Within GGA-PBEsol, a (112̄0)-oriented surface of SnGe₄STe₄ [No. 160] (6.3-Å-thick slab) is found to have an ionization potential of 4.7 eV.
Within LDA, a (100)-oriented surface of beta-Ga₂O₃ [No. 12] (17.9-Å-thick slab) is found to have an ionization potential of 7.4 eV.
An atomically thin sheet of rucklidgeite (Bi₂PbTe₄) (1 layer thick) was studied in r2SCAN+rVV10, where its ionization potential equals 5.6 eV.
Within r2SCAN+D4, a (112̄0)-oriented surface of Ga₂NP [No. 156] (5.3-Å-thick slab) is found to have an ionization potential of 5.6 eV.
A (001)-oriented surface of SnGe₃ [No. 12] (7.2 Å film with H-terminated surfaces) was studied in GGA-PBEsol, where its ionization potential equals 4.8 eV.
A (110)-oriented surface of Na₃Cl₂Br [No. 139] (8.6-Å-thick slab) was studied in PBE0@PBE, where its ionization potential equals 7.8 eV.
Within LDA, the (11-20) surface of GeSiCSn [P3m1] (7.5 Å film) is found to have an ionization potential of 4.8 eV.
An atomically thin sheet of Al₂SeS [No. 160] (1 layer thick) was studied in PBE+D3(BJ), where its ionization potential equals 6.0 eV.
Within LDA, an atomically thin sheet of PtS₂ [No. 164] (5-layer) is found to have an ionization potential of 5.4 eV.
Within GGA-PBE, the (11-20) surface of CdHgSeTe [P3m1] (9.1 Å film) is found to have an ionization potential of 5.4 eV.
Within GGA-PBEsol, a (110)-oriented surface of cubic diamond (C) (5.0 Å film with H-terminated surfaces) is found to have an ionization potential of 3.5 eV.
Within GGA-PBE, a (110)-oriented surface of half-Heusler MgLiAs (4.4-Å-thick slab) is found to have an ionization potential of 4.5 eV.
An atomically thin sheet of Hf₄P₂SeS₃Cl₂ was studied in GGA-PBEsol (remark: doubtful), where its ionization potential equals 5.3 eV.
Within GGA-PBE, a (010)-oriented slab of AlInN₂ (thickness: approx. 12 Å, indexing: ordered cell) is found to have an ionization potential of 5.1 eV.
An atomically thin sheet of SnSSe [No. 8] (1 layer thick) was studied in PBE+D3(BJ) (remark: doubtful), where its ionization potential equals 6.1 eV.
A (112̄0)-oriented surface of WZ InP (4.2-Å-thick slab) was studied in r²SCAN, where its ionization potential equals 5.8 eV. In experiments on InP (F-43m), the ionisation energy is 5.75 eV.